r²SCAN predicts that Pt3Sn2 (space group Cmcm) has a L* (CIELAB colour) of 77, a color coordinate a* of 2, a b* value of -1 and a chroma in the CIE L*a*b* colour space of 2. r²SCAN gives La2Pt3Cu (space group Fmmm) an avg. Im ε_inter for λ from 800 to 2500 nm of 20. r²SCAN gives Ba3H5Cl (space group Cmcm) a nearest-neighbour bond length d(Ba–H) of 2.58 Å, a H–H nearest-neighbor distance of 2.82 Å and a nearest-neighbour bond length d(Ba–Cl) of 3.29 Å. r2SCAN+rVV10 predicts that SnBi3Sb4 (space group Amm2) has an atomic volume of 32 Å³/atom. r²SCAN predicts that ScCrZn4 (space group F-43m) has a Sc 3d partial density of states at the Fermi level per eV per Sc atom of 0.47, a Cr 3d partial density of states at the Fermi level per eV per Cr atom of 0.34 and a Zn 3d partial density of states at the Fermi level per eV per Zn atom of 0.006. r²SCAN gives Bi2Cu2PuO4S2 (space group I4/mmm) a μ_0M_s of 0.28 T and a Fermi-level spin polarization of 63 %. r2SCAN+rVV10 predicts that Al(SH)S (space group Cmc21) has an E_hull of 15 meV per atom, an E_coh per atom of 3.90 eV atom⁻¹ and a volumetric mass density of 2.21 g/cm^3. r2SCAN+rVV10 predicts that C8H11BO4 (space group P-1) has a calculated minimum direct band gap of 3.74 eV. r²SCAN predicts that Er3B5O12 (space group Pmna) has an average Bader volume of Er of 12.0 Å^3, an average Bader volume of B of 1.2 Å^3 and an average Bader volume of O of 11.7 Å^3. r²SCAN gives Cu9Zn2Ga (space group P4/mmm) an atomic volume of 12 Å³/atom. r2SCAN+rVV10 gives Hg(AsF6)F (space group P21/c) an effective electron mass in the c direction of 0.42 mₑ, an effective electron mass along a* of 0.76 mₑ and a b-axis electron effective mass of 0.82 mₑ. r²SCAN predicts that CsHIF7 (space group P-1) has an E_hull of 0.0 meV per atom, an E_coh per atom of 3.06 eV atom⁻¹, a volumetric mass density of 3.94 g/cm^3 and a ΔEf with SOC of -2.011 eV atom⁻¹.